Simulation summary

Formula	Space group	Functional	Result	experiment
Al4Ba3O22Sb2Si4	No. 147	r2SCAN	calculated density 3.91 g/cm³; E_hull (compound itself excluded from the hull) 2 meV/atom; cohesive energy 6.02 eV per atom	-
Al9O	No. 156	r2SCAN+rVV10	calculated density 2.90 g/cm³; E_hull (compound itself excluded from the hull) 106 meV/atom; cohesive energy 4.11 eV per atom; total density of states (TDOS) at EF 0.30 per eV per atom	-
AlC3W4	No. 194	r2SCAN	calculated density 14.13 g/cm³; E_hull (compound itself excluded from the hull) 128 meV/atom; cohesive energy 7.33 eV per atom; total density of states (TDOS) at EF 0.40 per eV per atom	-
CrZrO5	Pnma	r2SCAN	calculated density 2.95 g/cm³; E_hull (compound itself excluded from the hull) 24 meV/atom; cohesive energy 5.90 eV per atom	-
N2ThZn	No. 166	r2SCAN+rVV10	calculated density 9.27 g/cm³; E_hull (compound itself excluded from the hull) 59 meV/atom; cohesive energy 5.49 eV per atom	-
NiZr19Br19	R-3	r2SCAN+rVV10	calculated density 5.65 g/cm³; cohesive energy 4.87 eV per atom; total density of states (TDOS) at EF 0.155 per eV per atom	-
C2HfTa2	No. 166	r2SCAN	calculated density 14.13 g/cm³; E_hull (compound itself excluded from the hull) -4 meV/atom; cohesive energy 8.36 eV per atom; total density of states (TDOS) at EF 0.18 per eV per atom	-
FeHfSb	No. 216	r2SCAN	calculated density 10.30 g/cm³; E_hull (compound itself excluded from the hull) 82 meV/atom; cohesive energy 4.86 eV per atom; total density of states (TDOS) at EF 0.39 per eV per atom	-
CdI2-type GeS2	-	r2SCAN+rVV10	calculated density 3.82 g/cm³; E_hull (compound itself excluded from the hull) 114 meV/atom; cohesive energy 3.69 eV per atom	GeS2 (phase not stated): density = 2.94 g/cm³ (287 K), cohesive energy = 3.63 eV per atom (heats of formation)
CaCoY2	No. 62	r2SCAN	calculated density 4.13 g/cm³; E_hull (compound itself excluded from the hull) 148 meV/atom; cohesive energy 3.67 eV per atom; total density of states (TDOS) at EF 1.11 per eV per atom	-
Gd15O40Si8Ti	No. 1	r2SCAN	calculated density 6.61 g/cm³; E_hull (compound itself excluded from the hull) 13 meV/atom; cohesive energy 6.91 eV per atom	-
AcP	P63/mmc	r2SCAN	calculated density 6.85 g/cm³; cohesive energy 5.19 eV per atom	-